Formula	Symmetry	System	Method	Remark	Result
ZnGa5HfN7	C222	-	r²SCAN	-	magnetic moment 0.0 μB per atom
CuGa3Ge6Lu6Ni2Y6	Pm, No. 6	-	r²SCAN	the magnetic order is undecided	largest atomic moment 0.08 μB; magnetisation 0.02 T; size of the spin polarisation at Fermi level 7 %
HfLu2S6Sn(010) surface	Pmc2_1, No. 26	-	r2SCAN+rVV10	-	ionization energy 6.0 eV
Mg4NbV4P15O48	P1	(001) surface	r2SCAN+U	-	surface energy 0.9 J/m²
ZrIr	Cmcm	-	r²SCAN	-	bulk modulus 200 GPa
BaSc2Te4(001) surface	Pnma, No. 62	-	r²SCAN	-	surface energy 0.5 J/m²
ZnPSe2S	C2/m	(011) surface	r²SCAN	-	surface energy 0.1 J/m²
tetragonal BiIO	P4/nmm, No. 129	-	the RPA on parting layers (on PBEsol's orbitals, with r2SCAN+D4's spacing and relaxation)	-	exfoliation energy by the RPA 13.0 meV/Å²
Ca2Mg2O2Ru	I4/mmm, No. 139	-	r2SCAN+rVV10	-	shear modulus 62 GPa; Young's modulus 154 GPa
Pd3B	Cmcm	(001) surface	r²SCAN	-	work function 5.0 eV
pyrite-type MgTe2	-	-	G0W0@r2SCAN (with r2SCAN's spin-orbit coupling added)	-	calculated least direct gap by G0W0 with spin-orbit coupling 2.08 eV; calculated excess of the least direct gap over the band gap by G0W0 with spin-orbit coupling 0.00 eV
CuNi8PSi12Zn2	F-43m, No. 216	-	GGA-PBEsol	-	shear modulus 47 GPa; Young's modulus 129 GPa